Simulation summary

r2SCAN linear response run on CrSi2O5 (C2/m) finished: magnon speed by linear response = 65.5 km/s